Calculated properties

RPBE on r²SCAN geometries gives Cd substituting for Mo at the (112) coherent twin boundary in molybdenum (Mo) in #229 (remark: not checked against measurements) a segregation energy (on the site nearest the fault plane, negative if bound) of -0.198 eV and a segregation energy (on the lowest site near the fault, negative if bound) of -0.237 eV.